First-principles data

1. HCl on RuAl(100) with Al termination and an Cl precoverage of 5.6 per nm², in-plane cell area 1.07 nm²: optB88-vdW//rev-vdW-DF2 (remark: the same calculation in rev-vdW-DF2 missed its lab check on clean surfaces; an adsorbed state may be short-lived; the search may have missed a lower arrangement of the layer) adsorption energy ΔE_ads (exothermic negative) -0.79 eV
2. bare TiN (100) substrate, surface Ti atom (bonded to 5 N and H, and to C of the adsorbate; 0.1 Å below the adsorbate-free surface's top heavy atom) beside the adsorbed product of the step AlMe2* → AlMe* + Me* (earlier: AlMe3 monomer dissociates at its bond to Me), at a coverage of 0.86/nm²: PBEsol ΔSCF on r2SCAN+rVV10 geometries (remark: its lab check passed, but had no case like this; the program warned about the relaxation's electronic state; the product may have lower forms) Ti 2p3/2 relative binding energy (substrate line set to zero) 0.16 eV
3. the reaction Hf(MeCp)2(CH3)* → Hf(MeCp)2* + CH3* on Si-terminated HfSi(210) (axes b < c < a): RPBE//rev-vdW-DF2 (remark: this method puts whole depositions too far uphill) surface reaction energy ΔE, each adsorbate in its own cell 0.73 eV
4. Hf₀.₅Zr₀.₅O₂ (orthorhombic, (100) orientation) on SiO₂ (amorphous), O atom (bonded to 2 Hf at 2.05 to 2.59 Å and 2 Zr at 2.08 to 2.12 Å; 2.8 Å from the defect's centre; 2.9 Å into the orthorhombic Hf0.5Zr0.5O2 from the interface) at an O vacancy (charge 0; 4.5 Å into the orthorhombic Hf0.5Zr0.5O2 from the interface) in a stack: HSE06 (remark: one small model of the interface; the alloy is an ordered stand-in) O IAO charge (ground state) -0.77 e
5. reaction AlH(hfac)* → AlH* + hfac* on Al/Cu-terminated θ-CuAl2(101), hfac: hexafluoroacetylacetonate: harmonic transition-state theory on optB88-vdW//rev-vdW-DF2 (remark: the same calculation in rev-vdW-DF2 missed its lab check on barriers; the surface itself rearranges; the saddle has no imaginary mode on a rigid slab) 300 °C reverse rate constant per site at unit coverages, log10(k/s⁻¹) 8.9
6. amorphous indium zinc oxide with an atomic In:Zn ratio of 1:5, In atom (bonded to 4 O; to 5 O without the defect; 2.52 Å from the defect) at an O vacancy holding two H (charge +2; as one H on metal and a hydroxyl; the missing O was bonded to 2 In and 2 Zn; nearest metals Zn at 1.9 Å, Zn at 1.9 Å, In at 2.6 Å, In at 2.9 Å and Zn at 3.3 Å): r2SCAN (remark: such values missed their lab check, which had only other elements; a learned potential made the glass; the sign means little, as η is near 1) C_Q(¹¹⁵In) 260 MHz, η_Q 1
7. amorphous indium gallium oxide with an atomic In:Ga ratio of 3:1, O atom (bonded to 3 In and 1 Ga at 1.94 to 2.26 Å), melt-quench model no. 8, without defects: r2SCAN with semicore states (remark: such values missed their lab check; a learned potential made the glass) ¹⁷O C_Q 1.88 MHz
8. diamond (C), Mg–vacancy pair (Mg_C–V_C), net spin moment: 1 μB for charge +1, 0 μB for charge 0: HSE06 (remark: the spin is unsure; may be a broken-symmetry spin state; from an extrapolated curve; such barriers missed their lab check, and real ones can be far lower) classical hole-capture energy barrier from the crossing of the configuration-coordinate curves, initial charge 0 0.14 eV